Na3ZrF8 (space group Cmcm), neutral F vacancy (next to 1 Na and 1 Zr), 24-atom cell by GGA-PBE -> net spin moment of the cell 1 μB, largest spin moment on one atom 0.392 μB
CaNiZnP2 (space group I-4m2), (100) surface, 3.9 Å film by GGA-PBE -> density of states within about 0.2 eV of the Fermi level 0.696 states/eV per atom
Zr2Si (space group I4/mcm), (101) surface, 10.3 Å film by GGA-PBE -> density of states within about 0.2 eV of the Fermi level 0.777 states/eV per atom
Na8TiSn3O12 (space group C2) by MACE-MPA-0 (machine-learned potential) -> shear modulus (Hill average) 52.23 GPa, Young's modulus (Hill average) 129.0 GPa, highest zone-centre vibration of the computed cell 562.5 cm⁻¹, energy of mixing from Na2TiO3 and Na2SnO3 in the C2/c structure 11.46 meV/atom, Poisson's ratio (Hill average) 0.234, longitudinal speed of sound in a polycrystal 5.869 km/s